{"compound": "a free-standing (111) film of 2 cation layers cut from polar orthorhombic (Pca21) HfO2", "system": "polar axis c, with 4 × (O replaced by 2 F) on each face per 45 Å² cell", "method": "PBEsol on r²SCAN+rVV10 geometries", "remark": "not checked against measurements; it may have no barrier to the lower form; only metastable", "vacuum level of the positively polarized surface relative to the negatively polarized surface [eV]": -0.36}
{"compound": "freestanding Hf0.5Zr0.5O2 membrane with (111) faces and 5 cation layers, derived from the polar oIII polymorph (Pca2_1)", "system": "polar direction c, Hf/Zr/Hf/Zr plane sequence, per 45 Å² cell the positive face gains 2 F⁻ and the negative face has as many O replaced with F", "method": "r²SCAN on r²SCAN+rVV10 geometries", "remark": "not checked against measurements", "vacuum level of the positively polarized surface relative to the negatively polarized surface [eV]": 0.10}
{"compound": "a free-standing (0001) film of 2 cation layers cut from wurtzite (P63mc) AlN", "system": "2×2 cell, with 3 × (F⁻ added on the positive face and H⁺ added on the negative face) per 33 Å² cell", "method": "r²SCAN+rVV10", "remark": "not checked against measurements; sensitive to the arrangement of H", "vacuum level of the positively polarized surface relative to the negatively polarized surface [eV]": 3.07}
{"compound": "unsupported w-ZnO(0001) film (P6_3mc, 6 cation layers)", "system": "2 by 2 cell, the positive face taking up 1 F⁻ and the negative face the same number of H⁺ for every 36 Å²", "method": "r²SCAN on r²SCAN+rVV10 geometries", "remark": "not checked against measurements; unsure, as the film's gap is nearly or fully closed in r2SCAN+rVV10; sensitive to the arrangement of H", "vacuum level of the positively polarized surface relative to the negatively polarized surface [eV]": -2.48}